First-principles data

* monoclinic Ga3Al2As3Sb2 [Cm]: HSE formation enthalpy -0.40 eV atom⁻¹
* orthorhombic Fe5Si(010) [Cmmm], 5.9 Å film: N12 near-Fermi-level density of states (DOS, window half-width ≈ 0.2 eV) 1.150 states/eV per atom, degree of spin polarisation around EF -10.14 %, highest spin magnetic moment among all atomic sites 2.183 Bohr magnetons
* Zr3S2Se4, neutral Se-site vacancy (site 2 of 2) in a sheet, 27-atom cell: HISS ionization potential (IP) 5.03 eV
* TaNbNi [Fmmm], (110) surface, 6.3 Å film: HSE near-Fermi-level density of states (DOS, window half-width ≈ 0.2 eV) 0.811 states/eV per atom
* L12 Fe3Ge(311), 5.4 Å film: HSE calculated bandgap energy 0.00 eV
* monoclinic Ti5VC3N3 [Pm], Cl-on-N substitution (next to 5 Ti and 1 V), 1 in 6: r²SCAN (remark: doubtful) ΔE_sub 3.06 eV
* trigonal KPbIrH6 [P3m1], Sn-on-Ir substitution, 12.5% Sn: TASK total spin magnetic moment of the cell 1 Bohr magnetons, highest spin magnetic moment among all atomic sites 0.212 Bohr magnetons
* ScPS4 (scandium thiophosphate), neutral S-site vacancy (site 4 of 4) in a sheet, 36-atom cell: GGA-PBEsol (remark: doubtful) ionization potential (IP) 6.16 eV
* monoclinic Ga3P2As [C2/m]: r2SCAN+rVV10 (remark: doubtful: it includes the strain energy of another functional's geometry) formation enthalpy -0.33 eV atom⁻¹
* BaMg2Au, (001) film, about 13 Å thick (on the ordered crystal's own axes), with Cd for the outermost Mg: GGA-PBEsol ⟨dNN⟩ 2.915 angstrom, vertical distance between the top and bottom atoms 11.17 angstrom, nearest-neighbor distance between a substituted site and the rest of the film 2.841 angstrom
* tetragonal Sr2YRh4Sb3 [P-4m2]: GGA-PBEsol (remark: doubtful: the average over energy may be far from the value at the Fermi level itself, and can even change the other way) near-Fermi-level density of states (DOS, window half-width ≈ 0.4 eV) 0.645 states/eV per atom
* tetragonal Ti2Rh(110) [I4/mmm], 4.3 Å film: r²SCAN surface energy per unit area 2.22 J/m^2
* monoclinic La4Te2SeS [P2/m]: HSEsol cell volume per atom 29.3 Å3/atom
* chalcopyrite ZnSnAs2 [I-42d], Ni substituting for Zn, 1 in 8: GGA-PBEsol (remark: doubtful: the moment doesn't fit the electron count, so bands are partly filled on this k-mesh) total spin magnetic moment of the cell 0.593 Bohr magnetons, highest spin magnetic moment among all atomic sites 0.215 Bohr magnetons
* tetragonal Ti3Al (trititanium aluminide) [I4/mmm], neutral Ti-site vacancy (site 1 of 2), 36-atom cell: HSE near-Fermi-level density of states (DOS, window half-width ≈ 0.4 eV) 0.729 states/eV per atom
* monoclinic FePdSb4(010) [P2_1/c], 12.7 Å film: DFT-LDA work function Φ 4.39 eV
* trigonal Co2Pt3Ni(0001) [P-3m1], 6.4 Å film: PBEsol+SOC highest spin magnetic moment among all atomic sites 1.994 Bohr magnetons, magnitude of the largest atomic orbital magnetic moment 0.099 Bohr magnetons
* orthorhombic WTi2VO8 [Cmmm], P-on-O substitution (next to 2 Ti and 1 V), 1 in 16: r²SCAN (remark: not the ground state) unit-cell parameter a 6.785 angstrom, b lattice parameter 6.569 angstrom, cell parameter along the c axis 6.058 angstrom, average nearest-neighbor distance at the 3-coordinate dopant site 2.269 angstrom, relative change in volume per atom 5.533 %
* In5GaP4Sb2 [C222]: HSE calculated widest gap in the density of states around EF 0.690 eV, calculated occupied-unoccupied gap 0.690 eV
* Pt2NiAg [R-3m], (11-20) surface, 5.5 Å film: HSE magnetization M 0.49 μB per atom
* YAuCuIn [F-43m], (110) surface, 4.8 Å film: r2SCAN+SOC near-Fermi-level density of states (DOS, window half-width ≈ 0.2 eV) 0.463 states/eV per atom
* trigonal NaBaGaF6 [P312]: GGA-PBEsol calculated widest gap in the density of states around EF 6.212 eV, calculated occupied-unoccupied gap 6.212 eV
* UNiSb2 [P4/nmm], (101) surface, 7.7 Å film: GGA-PBEsol magnetization M 0.49 μB per atom
* BaMoO4 [I41/amd], P substituting for O, 1 in 32: r²SCAN total spin magnetic moment of the cell 1 Bohr magnetons, highest spin magnetic moment among all atomic sites 0.417 Bohr magnetons